First-principles data

When a Ga atom (bonded to 5 O; 3.51 Å from the defect) at an O vacancy (charge +2; the missing O was bonded to 2 Ga and 1 Zn; nearest metals Ga at 1.8 Å, Zn at 1.9 Å, Ga at 2.7 Å, Ga at 2.7 Å and Ga at 3.4 Å) in amorphous In-Ga-Zn oxide (In:Ga:Zn = 2:1:1) is calculated with DFT (r2SCAN) (remark: such values missed their lab check; a learned potential made the glass), the nuclear quadrupole coupling constant C_Q of ⁷¹Ga is 8.8 MHz and the asymmetry parameter η of the electric field gradient tensor is 0.26. When a Ga atom (bonded to 5 O; to 4 O without the defect; 3.67 Å from the defect) at an O vacancy (charge +2; the missing O was bonded to 2 In and 2 Ga; nearest metals Ga at 2.3 Å, In at 2.3 Å, Ga at 2.4 Å, In at 2.6 Å and Ga at 3.4 Å) in amorphous ternary oxide containing indium and gallium in a mole ratio of 3 to 1 is calculated with LAK on r2SCAN geometries (remark: such values missed their lab check; a learned potential made the glass; includes a lasting rearrangement of the glass), the nuclear quadrupole coupling constant C_Q of ⁷¹Ga is 12.3 MHz. We ran r2SCAN with semicore states on a Ga atom (bonded to 4 O at 1.81 to 1.92 Å) (the 5th highest in coupling of 6 such) in amorphous ternary oxide containing gallium and zinc in a mole ratio of 1 to 1 (pristine, quenched model 3) (remark: such values missed their lab check; a learned potential made the glass) and found that its nuclear quadrupole coupling constant C_Q of ⁷¹Ga is -18.1 MHz. We ran LAK on r2SCAN geometries on a Ga atom (bonded to 4 O; 2.90 Å from the defect) at interstitial H (charge -1; as H on metal; nearest metals Ga at 1.6 Å, Zn at 2.1 Å, Zn at 2.8 Å, Ga at 2.9 Å and Zn at 3.5 Å) in amorphous ternary oxide containing gallium and zinc in a mole ratio of 2 to 1 (remark: such values missed their lab check; a learned potential made the glass; usually not the lowest form at this charge; includes a lasting rearrangement of the glass; the sign means little, as η is near 1) and found that its nuclear quadrupole coupling constant C_Q of ⁷¹Ga is -19.9 MHz. When a Ga atom (bonded to 5 O; to 4 O without the defect; 3.66 Å from the defect) at an O vacancy (charge +2; the missing O was bonded to 1 In and 2 Ga; nearest metals In at 2.4 Å, Ga at 2.9 Å, In at 3.3 Å, Ga at 3.4 Å and Ga at 3.5 Å) in amorphous ternary oxide containing indium and gallium in a mole ratio of 1 to 1 is calculated with LAK on r2SCAN geometries (remark: such values missed their lab check; a learned potential made the glass; includes a lasting rearrangement of the glass), the nuclear quadrupole coupling constant C_Q of ⁷¹Ga is 13.1 MHz. We ran LAK on r2SCAN geometries on a Ga atom (bonded to 5 O; 3.74 Å from the defect) at interstitial H (charge -1; as H on metal; nearest metals Ga at 1.7 Å, In at 1.8 Å, Ga at 2.3 Å, In at 2.8 Å and Ga at 3.6 Å) in amorphous ternary oxide containing indium and gallium in a mole ratio of 1 to 5 (remark: such values missed their lab check; a learned potential made the glass; usually not the lowest form at this charge) and found that its nuclear quadrupole coupling constant C_Q of ⁷¹Ga is 19.7 MHz. When a Ga atom (bonded to 4 O; 3.76 Å from the defect) at an O vacancy holding two H (charge +2; as one H on metal and a hydroxyl; the missing O was bonded to 3 Ga; nearest metals Ga at 1.7 Å, Ga at 2.1 Å, Ga at 2.9 Å, Ga at 3.3 Å and Ga at 3.4 Å) in amorphous Ga2O3 is calculated with DFT (r2SCAN) (remark: such values missed their lab check; a learned potential made the glass), the nuclear quadrupole coupling constant C_Q of ⁷¹Ga is -26.3 MHz and the asymmetry parameter η of the electric field gradient tensor is 0.78. We ran HSE06 on r2SCAN geometries on a Ga atom (bonded to 4 O; 3.38 Å from the defect) at an O vacancy holding one H (charge +1; as H on metal; the missing O was bonded to 1 In and 2 Ga; nearest metals Ga at 2.1 Å, In at 2.5 Å, Ga at 2.6 Å, Ga at 3.2 Å and Ga at 3.4 Å) in amorphous phase of In-Ga-Zn-O with 1:4:1 cation stoichiometry (remark: such values missed their lab check; a learned potential made the glass) and found that its nuclear quadrupole coupling constant C_Q of ⁷¹Ga is 14.3 MHz. We ran LAK on r2SCAN geometries on a Ga atom (bonded to 5 O; to 6 O without the defect; 3.31 Å from the defect) at an O vacancy with one H 2.1 Å away (charge -1; as H on metal; the missing O was bonded to 3 Ga; the metals nearest to the vacant site are Ga at 1.5 Å, Ga at 1.6 Å, Ga at 2.1 Å, Ga at 3.2 Å and Zn at 3.3 Å) in amorphous Ga-Zn oxide (Ga:Zn = 5:1) (remark: such values missed their lab check; a learned potential made the glass; metals trap two of the electrons) and found that its nuclear quadrupole coupling constant C_Q of ⁷¹Ga is 26.9 MHz. When a Ga atom (bonded to 5 O; 2.38 Å from the defect) at interstitial H (charge +1; as a hydroxyl; nearest metals Ga at 2.4 Å, Ga at 2.5 Å, In at 2.7 Å, Ga at 2.9 Å and Ga at 3.0 Å) in amorphous phase of In-Ga-Zn-O with 2:3:1 cation stoichiometry is calculated with DFT (r2SCAN) (remark: such values missed their lab check; a learned potential made the glass), the nuclear quadrupole coupling constant C_Q of ⁷¹Ga is -8.0 MHz and the asymmetry parameter η of the electric field gradient tensor is 0.76. We ran HSE06 on r2SCAN geometries on a Ga atom (bonded to 4 O; 2.99 Å from the defect) at interstitial H (charge +1; as a hydroxyl; nearest metals Zn at 2.5 Å, Zn at 2.5 Å, Zn at 2.5 Å, Zn at 2.8 Å and Zn at 2.8 Å) in amorphous ternary oxide containing gallium and zinc in a mole ratio of 1 to 2 (remark: such values missed their lab check; a learned potential made the glass) and found that its nuclear quadrupole coupling constant C_Q of ⁷¹Ga is -14.4 MHz. We ran LAK on r2SCAN geometries on a Ga atom (bonded to 4 O; 3.25 Å from the defect) (the 3rd highest in coupling of 3 such) at interstitial H (charge -1; as a hydroxyl; nearest metals Ga at 2.4 Å, Zn at 2.4 Å, In at 2.7 Å, Ga at 3.0 Å and Ga at 3.0 Å) in amorphous phase of In-Ga-Zn-O with 1:3:2 cation stoichiometry (remark: such values missed their lab check; a learned potential made the glass; metals trap two of the electrons, and in HSE06 such forms are almost never as stable as charge +1; the sign means little, as η is near 1) and found that its nuclear quadrupole coupling constant C_Q of ⁷¹Ga is -18.6 MHz. We ran DFT (r2SCAN) on a Ga atom (with a share of the trapped electrons; neighbours O at 1.86, 1.90 and 1.91 Å; nearest metal In at 2.70 Å; 1.71 Å from the defect) at an O vacancy with one H 2.9 Å away (charge -1; as H on metal; the missing O was bonded to 2 In, 1 Ga and 1 Zn; the metals nearest to the vacant site are In at 1.4 Å, Ga at 1.7 Å, In at 2.5 Å, Zn at 2.5 Å and In at 3.6 Å) in amorphous phase of In-Ga-Zn-O with 3:1:1 cation stoichiometry (remark: such values missed their lab check; a learned potential made the glass; metals trap two of the electrons, and in HSE06 such forms are almost never as stable as charge +1) and found that its nuclear quadrupole coupling constant C_Q of ⁷¹Ga is 13.0 MHz and its asymmetry parameter η of the electric field gradient tensor is 0.68. We ran LAK on r2SCAN geometries on a Ga atom (bonded to 4 O; 3.68 Å from the defect) at an O vacancy with one H 4.2 Å away (charge -1; as H on metal; the missing O was bonded to 2 In and 1 Zn; the metals nearest to the vacant site are In at 1.6 Å, In at 1.8 Å, Zn at 2.2 Å, Zn at 2.6 Å and In at 3.4 Å) in low-density amorphous InGaZnO4 (5.24 g/cm³) (remark: such values missed their lab check; a learned potential made the glass; metals trap two of the electrons, and in HSE06 such forms are almost never as stable as charge +1; the sign means little, as η is near 1) and found that its nuclear quadrupole coupling constant C_Q of ⁷¹Ga is -7.6 MHz. We ran LAK on r2SCAN geometries on a Ga atom (bonded to 5 O; 3.99 Å from the defect) at an O vacancy with one H 3.6 Å away (charge -1; as H on metal; the missing O was bonded to 3 In and 1 Zn; the metals nearest to the vacant site are In at 1.7 Å, In at 2.0 Å, In at 2.3 Å, In at 3.5 Å and In at 3.9 Å) in amorphous phase of In-Ga-Zn-O with 10:1:1 cation stoichiometry (remark: such values missed their lab check; a learned potential made the glass; it may ionize in a larger cell; metals trap two of the electrons, and in HSE06 such forms are almost never as stable as charge +1) and found that its nuclear quadrupole coupling constant C_Q of ⁷¹Ga is 16.5 MHz. We ran r2SCAN with semicore states on a Ga atom (bonded to 4 O at 1.79 to 1.90 Å) in amorphous In-Ga oxide (In:Ga = 1:2) (defect-free, quenched sample 6) (remark: such values missed their lab check; a learned potential made the glass; the sign means little, as η is near 1) and found that its nuclear quadrupole coupling constant C_Q of ⁷¹Ga is -30.2 MHz. When a Ga atom (bonded to 5 O; to 4 O without the defect; 2.63 Å from the defect) at an O vacancy holding two H (charge +2; as one H on metal and a hydroxyl; the missing O was bonded to 3 In and 1 Ga; nearest metals In at 2.1 Å, In at 2.2 Å, Ga at 2.4 Å, In at 2.4 Å and Ga at 3.7 Å) in amorphous phase of In-Ga-Zn-O with 3:2:1 cation stoichiometry is calculated with DFT (r2SCAN) (remark: such values missed their lab check; a learned potential made the glass; the sign means little, as η is near 1), the nuclear quadrupole coupling constant C_Q of ⁷¹Ga is 9.5 MHz and the asymmetry parameter η of the electric field gradient tensor is 0.93. When a Ga atom (bonded to 5 O; to 4 O without the defect; 2.48 Å from the defect) at interstitial H (charge -1; as a hydroxyl; nearest metals Zn at 2.4 Å, Ga at 2.5 Å, Ga at 2.5 Å, Ga at 2.6 Å and Zn at 3.3 Å) in amorphous phase of In-Ga-Zn-O with 2:1:3 cation stoichiometry is calculated with LAK on r2SCAN geometries (remark: such values missed their lab check; a learned potential made the glass; metals trap two of the electrons, and in HSE06 such forms are almost never as stable as charge +1; includes a lasting rearrangement of the glass), the nuclear quadrupole coupling constant C_Q of ⁷¹Ga is -15.5 MHz. We ran HSE06 on r2SCAN geometries on a Ga atom (bonded to 5 O; 2.43 Å from the defect) at interstitial H (charge +1; as a hydroxyl; nearest metals Ga at 2.4 Å, Ga at 2.4 Å, Ga at 2.4 Å, In at 2.8 Å and In at 2.9 Å) in amorphous ternary oxide containing indium and gallium in a mole ratio of 2 to 1 (remark: such values missed their lab check; a learned potential made the glass) and found that its nuclear quadrupole coupling constant C_Q of ⁷¹Ga is 31.8 MHz. We ran LAK on r2SCAN geometries on a Ga atom (bonded to 4 O; 3.25 Å from the defect) at an O vacancy (charge +2; the missing O was bonded to 1 Ga and 3 Zn; nearest metals Ga at 2.0 Å, Zn at 2.1 Å, Zn at 2.6 Å, Zn at 2.7 Å and Ga at 3.2 Å) in amorphous ternary oxide containing gallium and zinc in a mole ratio of 1 to 5 (remark: such values missed their lab check; a learned potential made the glass) and found that its nuclear quadrupole coupling constant C_Q of ⁷¹Ga is 27.2 MHz. We ran HSE06 on r2SCAN geometries on a Ga atom (neighbours O at 1.83, 1.87, 2.00 and 2.11 Å; H at 1.71 Å; nearest metal In at 2.87 Å; 1.71 Å from the defect) at an O vacancy holding one H (charge +1; as H on metal; the missing O was bonded to 3 In and 1 Ga; nearest metals Ga at 1.9 Å, In at 2.2 Å, In at 2.3 Å, In at 2.7 Å and Zn at 3.0 Å) in amorphous phase of In-Ga-Zn-O with 3:1:2 cation stoichiometry (remark: such values missed their lab check; a learned potential made the glass) and found that its nuclear quadrupole coupling constant C_Q of ⁷¹Ga is -21.3 MHz and its asymmetry parameter η of the electric field gradient tensor is 0.64. When a Ga atom (bonded to 4 O; 2.52 Å from the defect) at an O vacancy (charge +2; the missing O was bonded to 2 Ga and 2 Zn; nearest metals Zn at 2.1 Å, Ga at 2.5 Å, Zn at 2.5 Å, Ga at 3.3 Å and Ga at 3.3 Å) in amorphous phase of In-Ga-Zn-O with 1:3:6 cation stoichiometry is calculated with HSE06 on r2SCAN geometries (remark: such values missed their lab check; a learned potential made the glass; includes a lasting rearrangement of the glass), the nuclear quadrupole coupling constant C_Q of ⁷¹Ga is 28.6 MHz. When a Ga atom (bonded to 4 O at 1.80 to 1.85 Å) in amorphous In-Ga-Zn oxide (In:Ga:Zn = 1:2:1) (defect-free, quenched sample 6) is calculated with r2SCAN with semicore states (remark: such values missed their lab check; a learned potential made the glass), the nuclear quadrupole coupling constant C_Q of ⁷¹Ga is -9.7 MHz. When a Ga atom (with a share of the trapped electrons; neighbours O at 1.86, 1.94 and 2.00 Å; nearest metal Zn at 2.47 Å; 1.85 Å from the defect) at an O vacancy (charge 0; the missing O was bonded to 2 Ga and 1 Zn; nearest metals Zn at 1.5 Å, Ga at 1.8 Å, Ga at 2.1 Å, Zn at 3.1 Å and Zn at 3.3 Å) in amorphous In-Ga-Zn oxide (In:Ga:Zn = 1:1:2) is calculated with LAK on r2SCAN geometries (remark: such values missed their lab check; a learned potential made the glass; includes a lasting rearrangement of the glass), the nuclear quadrupole coupling constant C_Q of ⁷¹Ga is -20.8 MHz and the asymmetry parameter η of the electric field gradient tensor is 0.22.